Computed values

Formula & Case & Method & Remark & Result \\
\hline
titanium substituted for silicon at the (101) twin boundary in MnP-structured NiSi & solute coverage of 1.98 nm⁻² & r2SCAN meta-GGA & a lower structure may exist & shortest Ti-Ni distance 2.41 Å; shortest Ti-Si distance 2.78 Å; Bader charge of the Ti solute 1.48 e; expansion normal to the boundary, relative to the clean one 0.06 Å \\
Ti-decorated Σ9 [1-10] (221) symmetrical tilt GB in CsCl-type NiAl (Ti on Ni sites) & solute coverage of 4.06 nm⁻² & r2SCAN meta-GGA & a lower structure may exist & shortest Ti-Ni distance 2.52 Å; shortest Ti-Al distance 2.61 Å; Bader charge of the Ti solute 1.04 e; expansion normal to the boundary, relative to the clean one 0.26 Å \\